Zr6TeSSe10 in No. 1; MACE-MPA-0 (machine-learned potential) (remark: doubtful: it includes the strain energy of another functional's geometry); formation energy referenced to the Cm phases of Zr<sub>3</sub>SSe<sub>5</sub> and Zr<sub>3</sub>TeSe<sub>5</sub>: 1.695 meV/atom